At the DFT (LDA) level, Zr substituting for Gd in Gd4Sb3 (I-43d) (1 in 16) shows a density of states within about 0.4 eV of the Fermi level of 2.595 states/eV per atom, a spin polarisation near the Fermi level of -69.05 %, a net spin moment of the cell of 107.8 μB and a largest spin moment on one atom of 7.005 μB. At the DFT-HSE06 level, the (100) surface plane of AgBaSn (P4/nmm, no. 129) (slab thickness = 7.3 Å) (remark: doubtful) shows a density of states within about 0.2 eV of the Fermi level of 0.667 states/eV per atom. At the DFT-PBEsol level, the (010) surface plane of AlIn2P3 (Cm, no. 8) (slab thickness = 6.1 Å) shows an ionization potential of 5.38 eV. According to SevenNet-0 (machine-learned potential), CrMo2W (P4/mmm, no. 123) has a bulk modulus of 247 GPa. At the DFT-r2SCAN level, the (001) surface plane of BaPdZn2 (Cmcm, no. 63) (slab thickness = 11.3 Å) shows a work function of 3.46 eV. At the DFT-PBEsol level, ordered AgBS0.5Se1.5 (C2, no. 5) (remark: without LO-TO splitting) shows a highest zone-center phonon of 638 cm-1. At the TPSS level, the (110) surface plane of Al2AsBi (I-42d, no. 122) (slab thickness = 6.4 Å) (remark: doubtful: it includes the strain energy of another functional's geometry) shows a surface energy of 0.55 J/m2. At the MACE-MPA-0 (machine-learned potential) level, the (101) surface plane of ordered CoIn0.2Al0.8 (P4/mmm, no. 123) (slab thickness = 11.1 Å) shows a surface energy of 2.27 J/m2. According to DFT-r2SCAN, substitutional Na on the Zr site (next to 12 Al and 4 Zr) in Al8YZr3 (R3m, no. 160) (1/12 substitution) has a density of states within about 0.4 eV of the Fermi level of 0.384 states/eV per atom. At the optB86b-vdW level, substitutional Ni on the Co site (14-fold site) in Al6Co5 (C2/m, no. 12) (1/15 substitution) shows a density of states within about 0.4 eV of the Fermi level of 0.461 states/eV per atom. According to DFT-PBEsol, the (001) surface plane of Ba2P (Fd-3m, no. 227) (slab thickness = 16.4 Å) has a work function of 2.27 eV. At the mBEEF level, Mo2TaTi (P4mm, no. 99) shows a density of states within about 0.2 eV of the Fermi level of 1.029 states/eV per atom and a mean Fermi velocity of 4.397 10⁵ m/s. According to DFT-PBEsol, substitutional Sn on the Ga site in Ga2PdY (Cmcm, no. 63) (1/16 substitution) has a density of states within about 0.4 eV of the Fermi level of 0.391 states/eV per atom. According to r²SCAN+rVV10, a neutral N interstitial in ZrFe10Si2 (C2/m) (26-atom cell, from the pure elements) (remark: doubtful: it includes the strain energy of another functional's geometry) has a formation energy of 0.35 eV. At the r²SCAN+rVV10 level, the (11-20) surface plane of CrCsSe2 (R-3m, no. 166) (slab thickness = 7.7 Å) shows a magnetic moment of 0.75 μB/atom. According to DFT-PBEsol, substitutional O on the N site (next to 1 Al, 1 Ge and 2 Mg) in Al2GeMgN4 (Pm, no. 6) (1/16 substitution) has a substitution energy of -1.45 eV. According to DFT-HSE06, a neutral Se monovacancy (next to 3 V) in MnSe3V (Pm, no. 6) (calculated in a cell of 30 atoms) has a net spin moment of the cell of 0.001 μB and a largest spin moment on one atom of 4.278 μB. According to r²SCAN+D3(BJ), a sheet of Zr3NbTe8 (R-3m) (1 layer) has a formation energy of -0.79 eV/atom. At the DD-r²SCANH level, AlCoLa2O6 (R-3, no. 148) (remark: doubtful: the cells may be in different spin or electronic states, so their differences needn't come from the stated change) shows a calculated widest gap near the Fermi level of 4.436 eV. According to DFT-r2SCAN, substitutional Co on the Ir site in IrLaPSi (P4/nmm, no. 129) (1/8 substitution) has a density of states within about 0.4 eV of the Fermi level of 0.344 states/eV per atom. According to PET-OMat-S (machine-learned potential), a neutral Al monovacancy (site 1 of 2) in AlB2P3 (P3m1, no. 156) (36-atom simulation cell, with respect to the elemental phases) has a formation energy of 0.95 eV. At the AM05 level, substitutional Sr on the La site in Al3LaO6 (C2/c, no. 15) (1/4 substitution) shows a net spin moment of the cell of 0.998 μB and a largest spin moment on one atom of 0.328 μB. At the DFT-r2SCAN level, substitutional Zr on the Hf site (next to 6 Fe, 6 Hf and 2 Rh) in Fe5Hf6Rh (C2/m, no. 12) (1/12 substitution) shows a density of states within about 0.4 eV of the Fermi level of 0.496 states/eV per atom, a spin polarisation near the Fermi level of 39.04 %, a net spin moment of the cell of 2.955 μB and a largest spin moment on one atom of 0.939 μB. At the DFT-HSE06 level, a neutral Ga monovacancy (site 3 of 3) in ordered YGa0.75Al0.25 (Pmm2, no. 25) (32-atom simulation cell, with respect to the elemental phases) (remark: doubtful: it includes the strain energy of another functional's geometry) shows a formation energy of 2.57 eV.